intermetallic HfZrAu$_2$ (P4mm), neutral Au-on-Hf antisite, 32-atom cell
functional: DFT-r2SCAN
density of states within about 0.4 eV of the Fermi level: 0.554 states/eV per atom

intermetallic TaIrNiZn (I$\bar{4}$m2), substitutional Fe on the Ir site, 1 in 8
functional: HISS
density of states within about 0.4 eV of the Fermi level: 0.212 states/eV per atom